Computed values

a-InGaZnO₄, O atom (bonded to 2 In, 1 Ga and 1 Zn; 3.68 Å from the defect) at interstitial H (charge -1; as H on metal; nearest metals Zn at 1.7 Å, Ga at 1.9 Å, In at 3.0 Å, In at 3.3 Å and Zn at 3.4 Å) by r2SCAN meta-GGA (remark: not checked against measurements; a learned potential made the glass; usually not the lowest form at this charge; without the cell's charged background, about 0.2 eV higher per unit of positive charge; with the core hole its sign may differ) → initial-state O 1s binding energy relative to the average for oxygen in the defect-free film -0.42 eV, initial-state O 1s core-level shift (CLS) from the same atom's binding energy in the pristine structure -0.05 eV